Simulation summary

Calculations on Ta replacing Ti (12-fold site) in tetragonal Se4 Ti5 (space group I4/m) (1 in 15) with GGA-PBEsol yield a DOS near EF (about ±0.4 eV) of 0.682 states/eV per atom. Calculations on tetragonal Fr4 Li3 Na1 Te4 (space group I4̄2m) with HSE06 yield a calculated electronic band gap of 2.56 eV. Calculations on orthorhombic Co3 Ni1 Pd1 (space group Cmcm) with MACE-MPA-0 (machine-learned potential) yield an average volume per atom of 12.0 Å³/atom. With HSE06, we obtain for the (110) surface of PdAl2 (space group Fm-3m) (10.4 Å film) a calculated electronic band gap of 0.00 eV. Calculations on neutral interstitial Te in triclinic S1 Sb6 Se3 Te5 (space group P1) (30-atom cell, from the pure elements) with r2SCAN+rVV10 (remark: doubtful: it includes the strain energy of another functional's geometry) yield an E_f of 1.56 eV. Calculations on the (112̄0) surface of trigonal potassium chromium disulfide (KCrS₂) (space group P3̄m1) (7.2 Å film) with r²SCAN yield an electron affinity χ of 3.08 eV. With HSE06, we obtain for tetragonal Cr1 Mo1 W1 (100) (space group P4/nmm) (7.6 Å film) (remark: doubtful: it includes the strain energy of another functional's geometry) a surface formation energy of 3.85 J m-2. With MACE-MPA-0 (machine-learned potential), we obtain for orthorhombic Ba1 Bi2 Sn1 (space group Cmcm) (remark: without LO-TO splitting) an ω_max(Γ) of 99 cm⁻¹.